Q: What does transition-state theory on PBE0-D3(BJ) on r2SCAN+rVV10 geometries give for one NH3 molecule in low-density a-SiO2 (remark: not checked against measurements; the glass is a bond-switching model; uncertain by an order of magnitude or more; a real film may be far more permeable; in some cells the top is approximate, as no saddle converged, or what the saddle joins is unconfirmed, or a lower path may be missing, or one of the path's saddles is unconfirmed, so the barrier may be too low)?
A: The decadic logarithm of the gas permeability coefficient in mol/(m s Pa), low-concentration limit, 200 °C, median of 5 model cells is -13.7, the decadic logarithm of the gas permeability coefficient in mol/(m s Pa), low-concentration limit, 400 °C, median of 5 model cells is -13.9 and the decadic logarithm of the gas permeability coefficient in mol/(m s Pa), low-concentration limit, 900 °C, median of 5 model cells is -13.9.

Task: estimate the LAK ΔSCF on r2SCAN geometries result for an O atom (bonded to 4 Hf at 2.06 to 2.33 Å; 3.9 Å into the monoclinic HfO2(001) from the electrode's outer plane) in a stack of monoclinic HfO2(001) between Ti3AlC(001) electrodes (remark: atoms' shifts narrowly missed their lab check; one small model of the interface; the stack's own moments are left out; the shift's zero is unsure by a few tenths of an eV).
Answer: O 1s BE shift (reference: mean peak position in monoclinic HfO2(001), 3–5.5 Å from the metal) 0.12 eV